W2Se3S [Cm, No. 8] / PET-OMAD-S+D3(BJ) (machine-learned potential) / volume per atom: 18.3 Å3/atom
SnGe4Si (11-20) [P3m1, No. 156], 8.2 Å film, hydrogen-capped / PBEsol / surface energy γ relative to the bulk crystal and gas-phase H2: 0.286 J m-2
CdPt2Sr2 (100) [Immm, No. 71], 4.5 Å film / PBE / average DOS within approximately ±0.2 eV of the Fermi level: 0.444 states/eV per atom
Sr2CaMgC4O12 [Pm] / TPSS (remark: doubtful) / harmonic mean of the directional hole effective masses: 2.863 m0